Computed values

At the r²SCAN level, Pt migration by the interstitial mechanism in TaN (P-6m2) shows a Bader atomic charge of platinum in the transition-state configuration of -0.57 e, a transition-state platinum magnetic moment of 0 Bohr magnetons, a relaxation volume ΔV_rel at the transition state of 30.8 Å³, a shortest Pt-N interatomic distance at the saddle point of 1.92 angstrom and a shortest Pt-Ta interatomic distance at the saddle point of 2.31 angstrom.
At the r2SCAN on r2SCAN+rVV10 geometries level, a surface Pt atom (bonded to 9 Pt, and to F of the adsorbate; 0.1 Å above the adsorbate-free surface's top heavy atom) beside adsorbed atomic F on clean Pt(111) surface (coverage = 0.94/nm2) shows an initial-state Bader charge of Pt (no core hole) of 0.31 e and a QTAIM charge of Pt in the presence of the core hole, including the hole's charge of 0.29 e.
According to r²SCAN, an added Pt atom in MoN (Pnma, No. 62) (kick-out configuration on an N site) has a net Bader charge of platinum of -0.91 e, a μ(Pt) of 0 Bohr magnetons, a relaxation volume of 24.7 Å³, a minimum Pt-Mo distance of 2.40 angstrom and a minimum Pt-N distance of 2.72 angstrom.